reduced-density amorphous InGaZnO4 (ρ = 4.75 g cm⁻³), H atom (of a hydroxyl; nearest O at 0.965 and 2.81 Å; its O has Zn at 1.90 Å (which has 4 O), In at 2.42 Å (5 O)) at interstitial H (charge -1; as a hydroxyl; nearest metals Zn at 2.5 Å, In at 2.9 Å, Ga at 3.3 Å, Ga at 3.4 Å and Zn at 3.6 Å)
functional: LAK on r²SCAN geometries
remark: such values missed their lab check, which had only other elements; a learned potential made the glass; it may ionize in a larger cell; metals trap two of the electrons, and in HSE06 such forms are almost never as stable as charge +1
quadrupolar coupling C_Q(²H): 0.310 MHz
η (EFG): 0.04